- PtAu2Zn6 in Fmmm: r²SCAN platinum electric field gradient (Vzz) -12.2 ×10²¹ V/m², EFG asymmetry parameter η at the Pt site 0.01, gold electric field gradient (Vzz) -14.9 ×10²¹ V/m², EFG asymmetry parameter η at the Au site 0.14, Au NQCC (absolute value) 197 MHz, highest zero-field quadrupole resonance frequency of the Au nuclei 98.7 MHz